In experiments on Ta2O5 (phase not stated), the band gap is 4.0 eV (approximate). We ran SCAN+rVV10 on orthorhombic Ta2O5 (space group Cmmm, No. 65) and found that its theoretical band gap is 2.62 eV.